DFT results

Compound, Space group, System, Functional, Remark, "Binding energy to the dislocation (positive = attractive) for a mid-gap Fermi level, charge state +1 at the core and -1 in the bulk [eV]", Binding energy to the dislocation in charge state +1 (positive = attractive) [eV], Binding energy to the dislocation in charge state 0 (positive = attractive) [eV], Binding energy to the dislocation in charge state -1 (positive = attractive) [eV]
gallium nitride, P6₃mc, "V_Ga at the c-screw threading dislocation along [0001], [0001] Burgers vector, [0001] line, energetically preferred core among those found, defect–defect distance along the line 10.4 Å", r2SCAN, this method missed its lab check in Si, 6.14, 7.45, 6.36, 5.82